the reaction CH3OH* → CH2OH* + H* on Ru(0001) precovered with 5.9 Cl per nm², 1.02 nm² cell | harmonic transition-state theory on RPBE//rev-vdW-DF2 (remark: any barrier to entering the layer is left out) | log₁₀ of the reaction probability per gas-surface collision at 300 °C, without blocking by the layer: -12.0
the reaction MoCp2Cl2* → MoCpCl2* + (Cp)* on Mo(110) precovered with 9.1 NH per nm², 1.75 nm² cell | harmonic transition-state theory on RPBE//rev-vdW-DF2 (remark: the layer has a lower arrangement that the search missed; the layer rearranges into a higher form than its reference, and a lower one may exist; any barrier to entering the layer is left out; only an estimate, as no saddle converged; may be too fast, as any rise to the separated fragments isn't counted) | log₁₀ of the reaction probability per gas-surface collision at 300 °C, without blocking by the layer: -18.1
the reaction NbBr5* → NbBr4* + Br* on Si-terminated NbSi2(10-12) precovered with 9.8 H per nm², 1.53 nm² cell | harmonic transition-state theory on r²SCAN+rVV10//rev-vdW-DF2 (remark: the same calculation in rev-vdW-DF2 missed its lab check on clean surfaces' barriers; the surface itself rearranges; the layer rearranges into a higher form than its reference, and a lower one may exist; may be too fast, as any rise to the separated fragments isn't counted) | log₁₀ of the reaction probability per gas-surface collision at 300 °C, without blocking by the layer: 0.0
the reaction Rh(Me-amd)(CO)2* → Rh(CO)2* + Me-amd* on Rh(111) precovered with 23.5 B per nm², 1.57 nm² cell, Me-amd: N,N'-dimethylacetamidinate | harmonic transition-state theory on r²SCAN+rVV10//rev-vdW-DF2 (remark: the same calculation in rev-vdW-DF2 missed its lab check on clean surfaces' barriers; the layer has a lower arrangement that the search missed; the surface itself rearranges; the search may have missed a lower arrangement of the layer; DFT didn't follow the whole path; the slab's lower magnetic state isn't used; may be too fast, as any rise to the separated fragments isn't counted) | log10 of the reaction probability per incident gas molecule at 300 °C: 0.0
Ir(CH₂CHCH₂)₃(a) → Ir(CH₂CHCH₂)₂(CH₂CCH₂)(a) + H(a) on the Ir(111) surface with a preadsorbed oxygen density of 7.4 atoms/nm², periodic surface cell of 1.61 square nanometres | harmonic transition-state theory on RPBE//rev-vdW-DF2 (remark: the barrier may be far too high, as the path may not begin at the reactant's lowest pose; any barrier to entering the layer is left out; may be too fast, as any rise to the separated fragments isn't counted) | log₁₀ of the reaction probability per gas-surface collision at 300 °C, without blocking by the layer: -15.0
decomposition of Si₂Cl₆* to SiCl₂SiCl₃* + Cl* over silicon-terminated tetragonal MoSi₂(112) with preadsorbed iodine (4.8 atoms/nm²), periodic surface cell of 1.24 square nanometres | harmonic transition-state theory on RPBE//rev-vdW-DF2 (remark: the barrier may be too high, as the path starts above the reactants' lowest state; the surface itself rearranges; the layer rearranges into a higher form than its reference, and a lower one may exist; may be too fast, as any rise to the separated fragments isn't counted) | log₁₀ of the reaction probability per gas-surface collision at 300 °C, without blocking by the layer: -39.5
Al(CH₃)₃* → Al(CH₃)₂* + CH₃* on F-precovered, Al-terminated RuAl(100) (13.0 F/nm²), periodic surface cell of 1.07 square nanometres | harmonic transition-state theory on RPBE//rev-vdW-DF2 (remark: the surface itself rearranges; the layer rearranges into a higher form than its reference, and a lower one may exist; any barrier to entering the layer is left out; an earlier saddle may be higher) | log₁₀ of the reaction probability per gas-surface collision at 300 °C, without blocking by the layer: -9.4
SiH₂I₂* → SiHI₂* + H*, Co/Si-terminated CoSi(100), 3.2 Me-amd nm⁻² precoverage, 1.56 nm² cell, Me-amd: N,N'-dimethylacetamidinate | harmonic transition-state theory on rev-vdW-DF2 (remark: this method missed its lab check on clean surfaces' barriers; the layer has a lower arrangement that the search missed; the barrier may be too low, as DFT didn't follow the whole path; any barrier to entering the layer is left out) | log₁₀ of the reaction probability per gas-surface collision at 300 °C, without blocking by the layer: -3.8
TaF₅* → TaF₄* + F* step on Si-terminated TaSi₂(10-12) at a CH₃ precoverage of 6.5 nm⁻², periodic surface cell of 1.53 square nanometres | harmonic transition-state theory on RPBE//rev-vdW-DF2 (remark: the surface itself rearranges; the layer rearranges into a higher form than its reference, and a lower one may exist; getting through the layer probably has a higher barrier; may be too fast, as any rise to the separated fragments isn't counted) | log₁₀ of the reaction probability per gas-surface collision at 300 °C, without blocking by the layer: -20.4
reaction RhF6* → RhF5* + F* on Si-terminated MnP-type RhSi(011) (axes b < a < c) precovered with 7.6 CH3 per nm², periodic surface cell of 1.58 square nanometres | harmonic transition-state theory on r²SCAN+rVV10//rev-vdW-DF2 (remark: the same calculation in rev-vdW-DF2 missed its lab check on clean surfaces' barriers; the layer rearranges into a higher form than its reference, and a lower one may exist; the search may have missed a lower arrangement of the layer; any barrier to entering the layer is left out; may be too fast, as any rise to the separated fragments isn't counted) | log₁₀ of the reaction probability per gas-surface collision at 300 °C, without blocking by the layer: 0.0